K3Al2(PO4)3 (Pna2_1, no. 33) was studied in r2SCAN+rVV10, where its calculated band gap equals 5.16 eV.
K2GeAs2 (Ibam, no. 72) was studied in r2SCAN+rVV10, where its magnetic moment equals 0.00 μB/atom.
Ga2TeS2 (Cc, no. 9) was studied in the Bethe-Salpeter equation for an X-ray absorption spectrum (on r2SCAN's bands) (remark: at one of S's 2 sites), where its cross-section at the first peak of the S K edge by the Bethe-Salpeter equation equals 0.35 Mb.
Cr3Si-type Mo3Al was studied in r2SCAN, where its density equals 8.64 g/cm³, its energy above competing phases equals -128 meV/atom, its cohesive energy equals 5.38 eV/atom and its states at Fermi level equals 0.43 per eV per atom. In the lab, it shows a density of 8.619 g/cm³ (X-ray).
ScNi (Pm-3m) was studied in Meep, on r2SCAN, where its wire-grid extinction ratio at 193 nm equals 8.6 dB and its wire-grid transmittance at 193 nm equals 25 %.
Within r2SCAN, C14 TiZn2 is found to have a formation energy of -0.29 eV/atom.
YCu4Zn4Ga4 (I4/mmm, no. 139) was studied in r2SCAN, where its density equals 7.76 g/cm³, its cohesive energy equals 3.14 eV/atom and its states at Fermi level equals 0.194 per eV per atom.
Within r2SCAN+U, Ni2GeO4 (nickel orthogermanate) (Fd-3m, no. 227) (remark: without scattering by spins) is found to have a lattice thermal conductivity along a at 300 K by the Boltzmann equation in r2SCAN+U of 37.15 W/(m K), a lattice thermal conductivity along b at 300 K by the Boltzmann equation in r2SCAN+U of 37.15 W/(m K), a lattice thermal conductivity along c at 300 K by the Boltzmann equation in r2SCAN+U of 37.15 W/(m K), a lattice thermal conductivity in its best direction at 300 K by the Boltzmann equation in r2SCAN+U of 37.15 W/(m K) and a mean lattice thermal conductivity with one isotope of each element at 300 K by the Boltzmann equation in r2SCAN+U of 38.40 W/(m K).
Within r2SCAN, AlSiAs (R3m, no. 160) is found to have a formation energy of -0.34 eV/atom.
LuAgSn (P-62m, no. 189) was studied in r2SCAN, where its shear modulus equals 44 GPa and its Young's modulus equals 112 GPa.
Within r2SCAN, Pd5Te7 (C2/m, no. 12) is found to have a ratio of the second-greatest to the greatest of the three principal plasma energies of 0.96, a share of sunlight that a flat surface absorbs of 31 %, a transmittance of daylight through a film 10 nm thick of 26 %, a plasmonic quality −ε1/ε2 at 532 nm of 0.79, a reflectance at 532 nm of 67 % and a contrast of the reflectance between polarisations at 532 nm of 1 points.
Within HSEsol, Ga4SnSb2Te (I-4, no. 82) is found to have a formation energy of -0.20 eV/atom.
Ag6(PF6)F6 (R-3, no. 148) was studied in Meep, on r2SCAN, where its wire-grid extinction ratio at 193 nm equals 5.3 dB and its wire-grid transmittance at 193 nm equals 64 %.
Cu2InAlS4 (I-4, no. 82) was studied in r2SCAN, where its formation energy equals -0.80 eV/atom.
MgZrO3 (R3c) was studied in r2SCANh, of the electrons alone, at long wavelengths, where its birefringence equals 0.035 and its refractive index equals 1.963.
Within r2SCAN, Y4P3Se (I4/mmm) is found to have a formation energy of -1.98 eV/atom.
Within a fit to the RPA's screening (on r2SCAN's bands), monoclinic zinc diarsenide is found to have an inverse range of the screening of 1.19 Å⁻¹.
Within AMSET without the carriers' screening of phonons (r2SCAN's bands fitted to HSE06's, with spin-orbit coupling), CdGaSbTe (R3m, no. 160) is found to have a mobility of electrons at 300 K by AMSET of 6337 cm²/(V s), a peak power factor with electrons at 300 K by AMSET of 7.3 μW/(cm K²), a Seebeck coefficient with 10¹⁹ electrons per cm³ at 300 K by AMSET of -45 μV/K, a peak figure of merit with electrons at 300 K for an assumed lattice of 0.19, a mobility of electrons at 300 K by AMSET along the second-best axis of 7915 cm²/(V s) and a rate at which polar phonons scatter electrons in the pure crystal at 300 K of 5.1 per ps.
Te2SeO7 (Pmn2_1, no. 31) was studied in r2SCAN+rVV10, where its calculated least direct gap equals 3.79 eV.
The (11-1) facet of CuAlTeSe (Cc, no. 9) was studied in r2SCAN, where its surface energy equals 0.44 J/m2.
The (20-1) facet of Cu2HgGeTe3S (Cm, no. 8) was studied in r2SCAN+rVV10, where its surface energy equals 0.48 J/m2.
Within derived from AMSET without the carriers' screening of phonons (r2SCAN's bands fitted to HSE06's, with spin-orbit coupling), and from the phonons' Boltzmann equation (r2SCAN+rVV10), Cd4Se3S (Pmn2_1, no. 31) is found to have a peak figure of merit with electrons at 900 K for the lattice scaled from 300 K of 0.308.
The (21-31) facet of ScCuGe (P-62m, no. 189) was studied in r2SCAN, where its surface energy equals 1.60 J/m2.
Within r2SCAN, NiRhB (Pnma, no. 62) is found to have a shear modulus of 85 GPa and a Young's modulus of 231 GPa.
Within HSE06, KAlH2 (Cmcm) is found to have a calculated least direct gap of 1.77 eV.
ZrNb2C2 (R-3m, no. 166) (spin-orbit: if heavy) was studied in r2SCAN, where its phonon-limited resistivity at 300 K along the best direction in r2SCAN, with any correction for spin-orbit coupling equals 17.16 μΩ cm, its ratio of the highest to the lowest resistivity by direction in r2SCAN, with any correction for spin-orbit coupling equals 1.24, its phonon-limited resistivity at 77 K by Ziman's formula equals 1.55 μΩ cm, its rise of the phonon-limited resistivity with temperature at 300 K in r2SCAN, with any correction for spin-orbit coupling equals 0.460 % per K, its Drude lifetime of the electrons at 300 K in r2SCAN, with any correction for spin-orbit coupling equals 20.0 fs and its plasma energy in r2SCAN, with any correction for spin-orbit coupling equals 3.65 eV.
NaScSnO4 (Pmc2_1, no. 26) was studied in Boltzmann equation in r2SCAN, where its share of the lattice thermal conductivity that is tunnelling between modes at 300 K by the Boltzmann equation in r2SCAN equals 7.61 %, its ratio of the best direction's lattice thermal conductivity to the worst's at 300 K by the Boltzmann equation in r2SCAN equals 3.31, its lattice thermal conductivity in its worst direction at 300 K by the Boltzmann equation in r2SCAN equals 3.69 W/(m K), its mean width of the phonons, as a share of their frequency, at 300 K by the Boltzmann equation in r2SCAN equals 1.73 % and its mean lattice thermal conductivity in r2SCAN at 300 K equals 6.68 W/(m K).
Within r2SCAN, Be2Ge2Sb3P (C2, no. 5) is found to have a calculated least direct gap of 0.65 eV.
RuSb12O20 (I23, no. 197) was studied in r2SCAN, where its calculated band gap equals 1.29 eV.
Within HSE06, on the structure from r2SCANh, BiScO4 (P2/c) is found to have an electronic permittivity in HSE06 of 4.76.
Within r2SCAN, ScZr2Ni (Cmcm) is found to have a formation energy of -0.22 eV/atom.
Within Meep, on r2SCAN+U with the gap of HSE06, La4Co3O9 (Pnma, no. 62) is found to have a wire-grid extinction ratio at 365 nm of 0.1 dB and a wire-grid transmittance at 365 nm of 96 %.